Computed values

## amorphous ternary oxide containing indium and zinc in a mole ratio of 5 to 1, In atom (bonded to 5 O at 2.11 to 2.28 Å), quenched, defect-free, sample ID 3
r2SCAN results
remark: such values missed their lab check, which had only other elements; a learned potential made the glass
QCC C_Q for In-115: 305 MHz
electric field gradient asymmetry parameter: 0.73

## a-InGaZnO (In:Ga:Zn = 3:2:1), In atom (bonded to 5 O; 3.75 Å from the defect) at interstitial H (charge -1; as a hydroxyl; nearest metals Ga at 2.5 Å, In at 2.7 Å, In at 2.9 Å, In at 2.9 Å and In at 3.0 Å)
LAK on r²SCAN geometries results
remark: such values missed their lab check, which had only other elements; a learned potential made the glass; it may ionize in a larger cell; metals trap two of the electrons, and in HSE06 such forms are almost never as stable as charge +1; includes a lasting rearrangement of the glass
QCC C_Q for In-115: -247 MHz

## amorphous ternary oxide containing indium and gallium in a mole ratio of 1 to 2, In atom (bonded to 6 O; to 5 O without the defect; 3.96 Å from the defect) at interstitial H (charge -1; as H on metal; nearest metals Ga at 1.6 Å, Ga at 2.2 Å, Ga at 2.6 Å, In at 2.8 Å and Ga at 3.1 Å)
r2SCAN results
remark: such values missed their lab check, which had only other elements; a learned potential made the glass; usually not the lowest form at this charge
QCC C_Q for In-115: -245 MHz
electric field gradient asymmetry parameter: 0.66

## a-InGaZnO (In:Ga:Zn = 2:1:3), In atom (bonded to 6 O; 3.51 Å from the defect) at an O vacancy (charge 0; the missing O was bonded to 2 In and 2 Zn; nearest metals Zn at 1.4 Å, In at 1.8 Å, Zn at 1.9 Å, In at 2.5 Å and In at 3.5 Å)
HSE06 on r²SCAN geometries results
remark: such values missed their lab check, which had only other elements; a learned potential made the glass; the sign means little, as η is near 1
QCC C_Q for In-115: -85 MHz

## amorphous In-Ga-Zn oxide (In:Ga:Zn = 2:3:1), In atom (bonded to 6 O; 3.41 Å from the defect) at interstitial H (charge +1; as a hydroxyl; nearest metals Ga at 2.4 Å, Ga at 2.5 Å, Ga at 2.9 Å, Ga at 2.9 Å and In at 3.4 Å)
LAK on r²SCAN geometries results
remark: such values missed their lab check, which had only other elements; a learned potential made the glass
QCC C_Q for In-115: 149 MHz

## amorphous ternary oxide containing indium and zinc in a mole ratio of 2 to 1, In atom (bonded to 5 O at 2.13 to 2.28 Å), quenched, defect-free, sample ID 6
HSE06 on r²SCAN geometries results
remark: such values missed their lab check, which had only other elements; a learned potential made the glass
QCC C_Q for In-115: 115 MHz

## amorphous In-Ga oxide (In:Ga = 1:1), In atom (with a share of the trapped electrons; neighbours O at 2.12, 2.16, 2.19, 2.34 and 2.38 Å; nearest metal In at 2.77 Å; 2.69 Å from the defect) at interstitial H (charge -1; as a hydroxyl; nearest metals Ga at 2.5 Å, In at 2.5 Å, In at 2.7 Å, In at 2.7 Å and In at 2.8 Å)
r2SCAN results
remark: such values missed their lab check, which had only other elements; a learned potential made the glass; it may ionize in a larger cell; metals trap two of the electrons, and in HSE06 such forms are almost never as stable as charge +1; includes a lasting rearrangement of the glass
QCC C_Q for In-115: -250 MHz
electric field gradient asymmetry parameter: 0.46

## amorphous In-Zn oxide (In:Zn = 1:2), In atom (bonded to 5 O; 3.40 Å from the defect) at an O vacancy (charge +2; the missing O was bonded to 2 In and 2 Zn; nearest metals Zn at 2.1 Å, Zn at 2.3 Å, In at 2.4 Å, In at 2.4 Å and Zn at 2.8 Å)
r2SCAN results
remark: such values missed their lab check, which had only other elements; a learned potential made the glass; includes a lasting rearrangement of the glass
QCC C_Q for In-115: 139 MHz
electric field gradient asymmetry parameter: 0.83

## amorphous In-Ga-Zn oxide (In:Ga:Zn = 1:1:2), In atom (with a share of the trapped electrons; neighbours O at 2.15, 2.24, 2.25 and 2.37 Å; nearest metal Ga at 2.76 Å; 2.87 Å from the defect) at interstitial H (charge -1; as a hydroxyl; nearest metals Zn at 2.4 Å, In at 2.6 Å, In at 2.7 Å, Ga at 2.9 Å and Zn at 2.9 Å)
r2SCAN results
remark: such values missed their lab check, which had only other elements; a learned potential made the glass; it may ionize in a larger cell; metals trap two of the electrons, and in HSE06 such forms are almost never as stable as charge +1; includes a lasting rearrangement of the glass; the sign means little, as η is near 1
QCC C_Q for In-115: -211 MHz
electric field gradient asymmetry parameter: 0.90

## a-InGaZnO (In:Ga:Zn = 1:4:1), In atom (bonded to 5 O; to 4 O without the defect; 2.67 Å from the defect) at interstitial H (charge -1; as a hydroxyl; nearest metals Ga at 2.5 Å, In at 2.7 Å, In at 2.8 Å, In at 3.2 Å and Ga at 3.2 Å)
HSE06 on r²SCAN geometries results
remark: such values missed their lab check, which had only other elements; a learned potential made the glass; metals trap two of the electrons, and in HSE06 such forms are almost never as stable as charge +1; the sign means little, as η is near 1
QCC C_Q for In-115: -153 MHz

## amorphous ternary oxide containing indium and gallium in a mole ratio of 2 to 1, In atom (neighbours O at 2.10, 2.10, 2.12, 2.24 and 2.26 Å; nearest metal Ga at 3.18 Å; 2.59 Å from the defect) at interstitial H (charge +1; as a hydroxyl; nearest metals In at 2.6 Å, In at 2.6 Å, In at 2.8 Å, Ga at 2.8 Å and Ga at 3.0 Å)
HSE06 on r²SCAN geometries results
remark: such values missed their lab check, which had only other elements; a learned potential made the glass
QCC C_Q for In-115: -230 MHz
electric field gradient asymmetry parameter: 0.22

## amorphous ternary oxide containing indium and zinc in a mole ratio of 1 to 5, In atom (bonded to 6 O; 3.85 Å from the defect) at interstitial H (charge -1; as a hydroxyl; nearest metals Zn at 2.4 Å, Zn at 2.4 Å, Zn at 2.6 Å, Zn at 2.8 Å and In at 2.9 Å)
LAK on r²SCAN geometries results
remark: such values missed their lab check, which had only other elements; a learned potential made the glass; it may ionize in a larger cell; metals trap two of the electrons, and in HSE06 such forms are almost never as stable as charge +1
QCC C_Q for In-115: 134 MHz